Q: What does optB88-vdW give for CoNiSi4 (R-3m) (+0.5% uniaxial strain along [1-100])?
A: The density of states within about 0.4 eV of the Fermi energy is 0.208 states/eV per atom.

Q: What does DFT (PBEsol) give for ScBa2Ag3O7 (Pmmm) (at 8 GPa)?
A: The density of states within about 0.4 eV of the Fermi energy is 0.151 states/eV per atom.

Q: What does AM05 give for HfTi5N6 (C2/m) (+0.8% uniaxial strain along [100])?
A: The density of states within about 0.4 eV of the Fermi energy is 0.394 states/eV per atom.

Q: What does DFT (PBEsol) give for Co2TaTiSi2 (Pmn21, orthorhombic) (+1.5% uniaxial strain parallel to [001])?
A: The density of states within about 0.4 eV of the Fermi energy is 0.652 states/eV per atom, the strain energy is 2.483 meV/atom and the longitudinal stress in uniaxial tension (+) or compression (−) is 4.121 GPa.

Q: What does DFT (LDA) give for Mn3Cd2MgTe6 (P4/mmm, tetragonal) (at p = 2 GPa)?
A: The density of states within about 0.4 eV of the Fermi energy is 0.446 states/eV per atom, the spin polarization ratio near the Fermi energy is -19.03 % and the highest spin magnetic moment among all atomic sites is 4.386 μ_B.

Q: What does DFT (PBE) give for GaInN2 (C2/m) (on the lattice of ScInN2) (remark: doubtful)?
A: The density of states within about 0.4 eV of the Fermi energy is 0.021 states/eV per atom.

Q: What does WC give for FeW (Cmmm, orthorhombic)?
A: The density of states within about 0.4 eV of the Fermi energy is 0.822 states/eV per atom and the highest spin magnetic moment among all atomic sites is 1.858 μ_B.

Q: What does DFT (PBEsol) give for Mg2Cu (P6222) (-1% uniaxial strain along [1-100])?
A: The density of states within about 0.4 eV of the Fermi energy is 0.331 states/eV per atom, the strain energy is 0.512 meV/atom and the longitudinal stress in uniaxial tension (+) or compression (−) is -0.746 GPa.

Q: What does DFT (PBEsol) give for W2Ta2Se5Te3 (P3m1, trigonal) (biaxially strained by -2.25% in the (0001) plane, cell otherwise fixed) (remark: doubtful: the average over energy may be far from the value at the Fermi level itself, and can even change the other way)?
A: The density of states within about 0.4 eV of the Fermi energy is 0.440 states/eV per atom.

Task: estimate the DFT (PBE) result for Ir2MoZrSi2 (Pmc21, orthorhombic).
Answer: density of states within about 0.4 eV of the Fermi energy 0.507 states/eV per atom

Q: What does DFT (PBEsol) give for Al8Co4Hf (I4/mmm, tetragonal)?
A: The density of states within about 0.4 eV of the Fermi energy is 0.617 states/eV per atom.

Q: What does DFT (PBEsol) give for ReMoS2Te2 (Imm2, orthorhombic) (biaxially strained by +2% in the (010) plane, cell otherwise fixed) (remark: doubtful)?
A: The density of states within about 0.4 eV of the Fermi energy is 0.408 states/eV per atom.

Q: What does DFT (PBE) give for Hf4Co4Si7 (I4/mmm, tetragonal) (-2% isotropic strain within the (001) plane)?
A: The density of states within about 0.4 eV of the Fermi energy is 0.470 states/eV per atom, the strain energy is 16.10 meV/atom and the average in-plane stress (tensile positive) is -9.395 GPa.

Task: estimate the DFT (PBEsol) result for Al4W (Cm, monoclinic) (uniaxial strain ∥ [001]: +1%, transverse dimensions constant) (remark: doubtful).
Answer: density of states within about 0.4 eV of the Fermi energy 0.282 states/eV per atom

Task: estimate the WC result for MoIrSiGe (Pmm2) (at 9 GPa).
Answer: density of states within about 0.4 eV of the Fermi energy 0.514 states/eV per atom

Q: What does DFT (PBEsol) give for Ru3Cu2NiAl6 (Cmmm)?
A: The density of states within about 0.4 eV of the Fermi energy is 0.300 states/eV per atom.

Task: estimate the AM05 result for Ti2LiO4 spinel (+0.75% isotropic strain within the (001) plane).
Answer: density of states within about 0.4 eV of the Fermi energy 0.333 states/eV per atom

Task: estimate the DFT (PBEsol) result for Pb3H5Br (Cmc21, orthorhombic) (at p = 4.5 GPa).
Answer: density of states within about 0.4 eV of the Fermi energy 0.103 states/eV per atom

Q: What does DFT (PBEsol) give for orthorhombic TiNiSi (Pnma) (-0.5% biaxial strain in the (010) plane)?
A: The density of states within about 0.4 eV of the Fermi energy is 0.535 states/eV per atom, the strain energy is 0.696 meV/atom and the average in-plane stress (tensile positive) is -1.552 GPa.

Task: estimate the DFT (r2SCAN) result for CuAl5 (P-3m1) (-1.5% uniaxial strain along [0001]).
Answer: density of states within about 0.4 eV of the Fermi energy 0.337 states/eV per atom and longitudinal stress in uniaxial tension (+) or compression (−) -2.271 GPa

Q: What does DFT (r2SCAN) give for CsBiRe2O8 (P-3m1)?
A: The density of states within about 0.4 eV of the Fermi energy is 0.479 states/eV per atom.

Task: estimate the PBE+D3(BJ) result for VInTe4 (P-6m2, hexagonal) (NSP calculation) (remark: doubtful).
Answer: density of states within about 0.4 eV of the Fermi energy 0.778 states/eV per atom

Q: What does DFT (PBEsol) give for Ti6CN5 (P-3m1, trigonal)?
A: The density of states within about 0.4 eV of the Fermi energy is 0.385 states/eV per atom.

Q: What does DFT (PBEsol) give for Al3TaLaSr3O12 (Amm2, orthorhombic)?
A: The density of states within about 0.4 eV of the Fermi energy is 0.252 states/eV per atom.

Task: estimate the LDA (VWN) result for Ti2ZrHf3N6 (P-1, triclinic).
Answer: density of states within about 0.4 eV of the Fermi energy 0.370 states/eV per atom

Q: What does DFT (LDA) give for Hf2SSe2Te (Cm, monoclinic) (remark: doubtful)?
A: The density of states within about 0.4 eV of the Fermi energy is 0.159 states/eV per atom.

Q: What does WC give for CdMnSe2 (R-3m) (+1.5% uniaxial strain along [0001])?
A: The density of states within about 0.4 eV of the Fermi energy is 0.175 states/eV per atom and the highest spin magnetic moment among all atomic sites is 4.296 μ_B.

Task: estimate the DFT (r2SCAN) result for gamma-vanadium dihydride (Fm-3m, cubic).
Answer: density of states within about 0.4 eV of the Fermi energy 0.480 states/eV per atom and Γ-point frequency of the computational cell's topmost phonon branch 1445 cm⁻¹

Q: What does DFT (PBEsol) give for PdNiSi2 (Pm)?
A: The density of states within about 0.4 eV of the Fermi energy is 0.287 states/eV per atom.

Q: What does DFT (r2SCAN) give for Cr5P4I4 (P3m1, trigonal)?
A: The density of states within about 0.4 eV of the Fermi energy is 0.255 states/eV per atom, the spin polarization ratio near the Fermi energy is 64.53 % and the highest spin magnetic moment among all atomic sites is 3.104 μ_B.

Task: estimate the DFT (PBEsol) result for HfTi3Si4 (Pmn21) (-1.5% biaxial strain in the (001) plane) (remark: doubtful: the average over energy may be far from the value at the Fermi level itself, and can even change the other way).
Answer: density of states within about 0.4 eV of the Fermi energy 0.349 states/eV per atom

Q: What does PBE+D3(BJ) give for La5Ge3 (P63/mcm, hexagonal)?
A: The density of states within about 0.4 eV of the Fermi energy is 0.982 states/eV per atom.